First-principles data

SiBrCH$_{3}$* → CH$_{3}$* + SiBr* on Si-terminated Mo$_{5}$Si$_{3}$(110) / harmonic transition-state theory on optB88-vdW//rev-vdW-DF2 (remark: the same calculation in rev-vdW-DF2 missed its lab check on barriers) / log10(k$_{1}$/s⁻¹), forward step, T = 200 °C: -4.2 / log10(k$_{1}$/s⁻¹), forward step, T = 300 °C: -1.2 / log10(k$_{1}$/s⁻¹), forward step, T = 400 °C: 0.9 / log₁₀(k_−1/s⁻¹), reverse step, per site with θ = 1 for each reacting adsorbate, T = 300 °C: 2.3
rutile (TiO$_{2}$), $\mathrm{Ir_{Ti}}$, spin-polarized, total moment 2 μB at charge state +1 and 1 μB at charge state 0 / HISS (remark: depends on the cell's size; such barriers missed their lab check, and real ones can be far lower) / classical electron-capture energy barrier from the crossing of the configuration-coordinate curves, initial charge +1: 0.79 eV / Marcus barrier for electron capture in charge state +1: 0.69 eV
sinoite (Si$_{2}$N$_{2}$O), $\mathrm{Ni_{Si}}$, charge -1, spin 3/2, about C1 symmetry, nucleus: Ni with 1 O at 1.78 Å and 3 N at 1.87 to 1.88 Å, part of the defect and with the most spin / HSE06 (remark: not checked against measurements) / C$_{Q}$(⁶¹Ni): 22.7 MHz / η$_{EFG}$: 0.28
iodine loss from adsorbed SiH$_{3}$I (SiH$_{3}$I* → SiH$_{3}$* + I*) on the Si/Ti-terminated C54-TiSi$_{2}$(131) slab with bulk axes a < b < c / r2SCAN+rVV10//rev-vdW-DF2 (remark: the same calculation in rev-vdW-DF2 missed its lab check; it probably has a faster way to split; no saddle, as the path falls straight to the products; the top lies below the separated reactants or products) / activation energy along the proposed path, from the adsorbed reactant: -0.07 eV / maximum energy along the proposed reaction path, relative to the gas-phase reactant: -1.84 eV
yttrium and vanadium co-doped Hf$_{0.5}$Zr$_{0.5}$O$_{2}$, monoclinic P21/c polymorph, 9.38% and 9.38% of cation sites respectively, fully relaxed Hf$_{13}$Zr$_{13}$Y$_{3}$V$_{3}$O$_{64}$ supercell, one special quasi-random structure / r2SCAN+rVV10 / monoclinic angle: 98.3 degrees / cell volume per cation: 34.95 Å^3
clean (0001) surface of β-Si$_{3}$N$_{4}$, surface Si atom (bonded to 3 N, and to Cl of the adsorbate; 0.3 Å below the adsorbate-free surface's top heavy atom) beside the adsorbed product of the step SiCl3* → SiCl2* + Cl* (earlier: Si2Cl6 dissociates at its bond to SiCl3; SiCl3 = trichlorosilyl), adsorbed at an areal density of 0.67/nm² / r2SCAN+rVV10 (remark: the surface is metastable, as it has a lower form; the product may have lower forms) / min. Si-N bond distance: 1.60 Å / longest Si–N bond: 1.79 Å / Si–Cl(ads) bond length: 2.17 Å
Ru (space group P6$_{3}$/mmc, No. 194), cleavage along a (0001) plane doped with Al at Ru sites, Al coverage 7.9 atoms nm⁻² or 1 per 2 primitive 1×1 cells, no net cell charge, cleavage through a 2.13 Å interlayer gap / r2SCAN+rVV10 on r2SCAN geometries (remark: the same calculation in r2SCAN missed its lab check; r2SCAN probably overstates the clean faces' magnetism) / E$_{seg}$ per Al atom (bulk → relaxed cleavage surface, negative values weaken cohesion): -0.89 eV / relative change in relaxed W$_{sep}$ vs. the pure crystal: -17.2 %
zinc-blende GaAs (space group F-43m), interstitial W, charge +1, spin 1/2, about C3v symmetry, nucleus: Ga with 4 As at 2.37 to 2.48 Å and 1 W at 2.74 Å, 2.74 Å from the atom with the most spin / PBEsol on HSE06 geometries (remark: the isotropic part lacks core polarization) / Fermi contact term for ⁶⁹Ga: -65.0 MHz / anisotropic part (A∥ − a$_{iso}$)/2 of the ⁶⁹Ga hyperfine interaction: 2.62 MHz
zincite (ZnO), $\mathrm{Ni_{Zn}}$, charge 0, spin 1, about Cs symmetry, nucleus: Zn with 4 O at 1.97 to 1.98 Å, 3.28 Å from the atom with the most spin, mean of 2 alike / HSE06 / ⁶⁷Zn electric quadrupole coupling e²qQ/h: 1.72 MHz / η$_{EFG}$: 0.46 / net unpaired spin inside the atomic Voronoi polyhedron: -0.001 electrons
reaction Co(iPr-dad)2(g) + SiH3N(CH3)2(g) → CoSi(s) + iPr-dad(g) + CH3CH(CH3)NCCHNC(CH3)CH3(g) + CH3NCH2(g) + 3 H2(g), iPr-dad: 1,4-diisopropyl-1,4-diazabutadiene / rev-vdW-DF2 (remark: this method missed its lab check, putting depositions too far uphill) / ΔE$_{el}$ for the reaction: 2.21 eV / ΔG at 200 °C with each gas at 1 bar: -1.14 eV / ΔG at 300 °C with each gas at 1 bar: -1.73 eV / ΔG at 400 °C with each gas at 1 bar: -2.32 eV
a-In–Ga–Zn–O with cation ratio In:Ga:Zn = 1:4:1, H atom (of a hydroxyl; nearest O at 0.993 and 1.70 Å; its O has Ga at 2.06 Å (which has 5 O), In at 2.12 Å (5 O)) at interstitial H (charge -1; as a hydroxyl; nearest metals Ga at 2.4 Å, In at 2.4 Å, Ga at 2.5 Å, Zn at 2.6 Å and Ga at 2.7 Å) / LAK on r2SCAN geometries (remark: such values missed their lab check, which had only other elements; a learned potential made the glass; metals trap two of the electrons, and in HSE06 such forms are almost never as stable as charge +1) / electric quadrupole coupling constant C_Q of the ²H nucleus: 0.198 MHz / quadrupolar asymmetry: 0.15
amorphous ternary oxide containing indium and gallium in a mole ratio of 1 to 5, O atom (neighbours Ga at 1.85 Å (which has 4 O), Ga at 1.92 Å (5 O), Ga at 1.94 Å (4 O)), defect-free quenched configuration #2, spectral broadening 1 eV, measured ZnO peak used as the energy calibration standard / r2SCAN with a full core hole (remark: such values missed their lab check; a learned potential made the glass) / oxygen K-edge XAS onset (0.25 Mb cross-section threshold): 532.94 eV / O K-edge XAS centroid (528–548 eV): 539.12 eV / O K-edge XAS peak position (1st of 3 peaks): 534.5 eV / energy position of oxygen K-edge XANES peak 2 of 3: 542.6 eV / hν at O K-edge XAS peak 3 of 3: 545.5 eV
monolayer WSe$_{2}$, one impact of a neutral 25 eV Ar atom, normal incidence, impact parameter 1.12 Å to a topmost Se and 1.16 Å to W at 1.7 Å below the top, T = 0 K / r2SCAN molecular dynamics (remark: not checked against measurements; one trajectory, not a mean) / number of unhealed bond breaks in the slab: 0.00
alpha-Al2O3 (space group R-3c), Ge on Al's site, net spin 1 μB at charge -2 and 0 μB at charge -3 / HSE06 (remark: one charge is never the lowest (negative U); such barriers missed their lab check, and real ones can be far lower) / classical electron-capture energy barrier from the crossing of the configuration-coordinate curves, initial charge -2: 0.32 eV / Marcus barrier for electron capture in charge state -2: 0.25 eV
ferroelectric orthorhombic Hf$_{0.5}$Zr$_{0.5}$O$_{2}$ (space group Pca21) with 1.56% of the anion sites occupied by N and 1.56% by F, stress-free boundary conditions, one quasirandom Hf$_{16}$Zr$_{16}$O$_{62}$NF simulation cell, whole-cell polarization switching that swaps polar and spacer layers / r2SCAN+rVV10 (remark: not checked against measurements; another path to the same state is lower) / barrier height for polarization switching: 107.6 meV per formula unit
a single Rh adatom on monolayer 1T-SnS2 / rev-vdW-DF2 (remark: the same calculation in r2SCAN+rVV10 missed its lab check on metal adatoms) / E$_{ads}$ (vs. isolated atom, negative = bound): -5.165 eV